| crystal | symmetry | functional | remark | result |
|---|---|---|---|---|
| BaPdTe | F-43m | DFT-PBEsol | doubtful: the cell is unstable against strain in DFT | elastic constant C11 105.1 GPa; elastic constant C12 30.50 GPa; elastic constant C44 -21.91 GPa |
| GeSi10C | P3m1 | GFN1-xTB (tight binding) | - | elastic constant C11 -503.5 GPa; elastic constant C12 758.2 GPa; elastic constant C13 66.42 GPa; elastic constant C33 193.7 GPa; elastic constant C44 -112.6 GPa |
| palladium dioxide | Pa-3 | SevenNet-l3i5 (machine-learned potential) | doubtful: the cell is unstable against strain in DFT | elastic constant C11 -77.86 GPa; elastic constant C12 240.5 GPa; elastic constant C44 25.30 GPa |
| TaRh2In | Fm-3m | MACE-MPA-0 (machine-learned potential) | doubtful: the cell is unstable against strain in DFT | elastic constant C11 114.5 GPa; elastic constant C12 192.7 GPa; elastic constant C44 93.89 GPa |
| Na2LaTlI6 | R3 | PET-OMAD-S (machine-learned potential) | - | elastic constant C11 22.37 GPa; elastic constant C12 15.74 GPa; elastic constant C13 13.69 GPa; elastic constant C33 18.09 GPa; elastic constant C44 2.23 GPa |
| MoRhPt2Al4 | P4mm | PET-OMat-S (machine-learned potential) | doubtful: the cell is unstable against strain in DFT | elastic constant C11 176.0 GPa; elastic constant C12 210.3 GPa; elastic constant C13 152.2 GPa; elastic constant C33 221.2 GPa; elastic constant C44 91.46 GPa |
| MgLi4P2 | P42/mnm | DFT-PBEsol | doubtful: the cell is unstable against strain in DFT | elastic constant C11 -152.2 GPa; elastic constant C12 256.9 GPa; elastic constant C13 10.75 GPa; elastic constant C33 79.23 GPa; elastic constant C44 36.99 GPa |
| Ta2AgAl5 | P4/mmm | SevenNet-0 (machine-learned potential) | - | elastic constant C11 130.8 GPa; elastic constant C12 146.9 GPa; elastic constant C13 88.94 GPa; elastic constant C33 180.5 GPa; elastic constant C44 27.44 GPa |
| CsPbIrH6 | P3m1 | PET-OMAD-S (machine-learned potential) | - | elastic constant C11 40.70 GPa; elastic constant C12 19.80 GPa; elastic constant C13 2.92 GPa; elastic constant C33 3.20 GPa; elastic constant C44 -1.97 GPa |
| NaLaHfO4 | P4/nmm | MACE-MPA-0 (machine-learned potential) | doubtful: the cell is unstable against strain in DFT | elastic constant C11 159.2 GPa; elastic constant C12 27.69 GPa; elastic constant C13 88.04 GPa; elastic constant C33 142.3 GPa; elastic constant C44 -111.1 GPa |
| Ra2ZnSO6 | Fm-3m | PET-MAD-S 1.6 (machine-learned potential) | - | elastic constant C11 127.2 GPa; elastic constant C12 149.4 GPa; elastic constant C44 113.5 GPa |
| BaGeF6 | R-3 | DFT-PBEsol | - | elastic constant C11 16.14 GPa; elastic constant C12 -2.70 GPa; elastic constant C13 2.45 GPa; elastic constant C33 27.74 GPa; elastic constant C44 15.03 GPa |
| HfWSi2C4 | P3m1 | PET-OMAD-S (machine-learned potential) | doubtful: the cell is unstable against strain in DFT | elastic constant C11 331.9 GPa; elastic constant C12 107.8 GPa; elastic constant C13 130.2 GPa; elastic constant C33 382.7 GPa; elastic constant C44 -57.11 GPa |
| SrSn2Sb2 | R-3m | PET-OMat-S (machine-learned potential) | doubtful: the cell is unstable against strain in DFT | elastic constant C11 38.81 GPa; elastic constant C12 16.82 GPa; elastic constant C13 9.44 GPa; elastic constant C33 14.29 GPa; elastic constant C44 -8.74 GPa |
| NaSr2O6I | R-3 | DFT-PBEsol | doubtful: the cell is unstable against strain in DFT | elastic constant C11 122.3 GPa; elastic constant C12 66.53 GPa; elastic constant C13 46.69 GPa; elastic constant C33 146.0 GPa; elastic constant C44 1.88 GPa |
| Cs2GeF4Br2 | I4/mmm | SevenNet-0 (machine-learned potential) | - | elastic constant C11 23.87 GPa; elastic constant C12 8.47 GPa; elastic constant C13 8.18 GPa; elastic constant C33 14.08 GPa; elastic constant C44 -1.53 GPa; highest zone-centre vibration of the computed cell 540.6 cm⁻¹ |
| ordered LiAgSe0.5Te0.5 | P-6m2 | PET-OMAD-S (machine-learned potential) | doubtful: the cell is unstable against strain in DFT | elastic constant C11 64.54 GPa; elastic constant C12 100.8 GPa; elastic constant C13 27.40 GPa; elastic constant C33 35.86 GPa; elastic constant C44 4.57 GPa |
| Ti4WGa3 | P4/mmm | PET-OMat-S (machine-learned potential) | - | elastic constant C11 134.1 GPa; elastic constant C12 155.3 GPa; elastic constant C13 100.7 GPa; elastic constant C33 170.2 GPa; elastic constant C44 59.71 GPa |
| AgCu | P63/mmc | DFT-HSE06 | doubtful: the cell is unstable against strain in DFT | elastic constant C11 62.72 GPa; elastic constant C12 102.7 GPa; elastic constant C13 59.48 GPa; elastic constant C33 110.0 GPa; elastic constant C44 29.24 GPa |
| SrAg2In | F-43m | PET-OMAD-S (machine-learned potential) | - | elastic constant C11 45.05 GPa; elastic constant C12 50.61 GPa; elastic constant C44 -10.08 GPa |
| BaSc2Y | P4/mmm | MACE-MPA-0 (machine-learned potential) | - | elastic constant C11 30.55 GPa; elastic constant C12 33.48 GPa; elastic constant C13 15.24 GPa; elastic constant C33 21.78 GPa; elastic constant C44 15.11 GPa |
| calcium hexafluoroplumbate | R-3 | DFT-PBEsol | doubtful: the cell is unstable against strain in DFT | elastic constant C11 44.55 GPa; elastic constant C12 68.80 GPa; elastic constant C13 28.04 GPa; elastic constant C33 104.2 GPa; elastic constant C44 -21.54 GPa |
| CoAg3C6As6 | P-31m | DFT-PBEsol | doubtful: two programs disagree under PBEsol | elastic constant C11 -102.5 GPa; elastic constant C12 136.5 GPa |
| Zn5Ag | P4/mmm | PET-OMat-S (machine-learned potential) | - | elastic constant C11 90.76 GPa; elastic constant C12 54.13 GPa; elastic constant C13 57.07 GPa; elastic constant C33 75.55 GPa; elastic constant C44 -0.41 GPa |